## SnYF7 (No. 4)
GW (G₀W₀@r²SCAN) results
theoretical band gap: 9.9 eV

## Sr2BN2H (Pnma)
r2SCAN results
theoretical band gap: 3.4 eV

## MoGdO5 (No. 14)
HSE06 results
theoretical band gap: 3.8 eV

## C6H10INO2 (P-1)
HSE06 results
theoretical band gap: 4.9 eV

## C5H9Al3FN2O12P3 (No. 2)
HSE06 results
theoretical band gap: 5.8 eV

## Eu3GaP3 (Cmce)
r²SCAN+rVV10 results
theoretical band gap: 0.0 eV

## AgCo2Se4 (Fd-3m)
r2SCAN results
theoretical band gap: 0.0 eV

## In3MnTl3Cl8 (No. 166)
r²SCAN+U+rVV10 results
theoretical band gap: 2.1 eV

## C8H8ClNO2 (P21)
r²SCAN+rVV10 results
theoretical band gap: 2.6 eV

## GaAuMn4C2 (No. 187)
r2SCAN results
theoretical band gap: 0.0 eV

## Sn2CrBaCl8 (No. 2)
r²SCAN+U+rVV10 results
theoretical band gap: 1.7 eV

## PdCu3K2F12 (No. 5)
HSE06 results
theoretical band gap: 3.2 eV

## PdAgLiF5 (No. 15)
HSE06 results
theoretical band gap: 2.6 eV

## GdSiBO5 (No. 144)
HSE06 results
theoretical band gap: 7.1 eV

## C12H12BBrCdN8 (No. 85)
HSE06 results
theoretical band gap: 5.6 eV

## C13H17BrClNO2 (P21)
HSE06 results
theoretical band gap: 5.5 eV

## C15H12BrNO2S (No. 2)
r²SCAN+rVV10 results
theoretical band gap: 2.3 eV

## TlRbGeSe3 (No. 12)
r²SCAN+rVV10 results
theoretical band gap: 1.5 eV

## Nb3YBa4O12 (No. 229)
HSE06 results
theoretical band gap: 0.0 eV

## Ga4CaO7 (No. 15)
GW (G₀W₀@r²SCAN) results
theoretical band gap: 5.3 eV

## Co7Ge3 (No. 12)
r2SCAN results
theoretical band gap: 0.0 eV

## Cr3NiS6 (No. 148)
r2SCAN results
theoretical band gap: 0.0 eV

## Na4ScPu3Se8 (R-3m)
HSE06 results
theoretical band gap: 2.0 eV

## Sr3VB3O9 (No. 148)
HSE06 results
theoretical band gap: 3.2 eV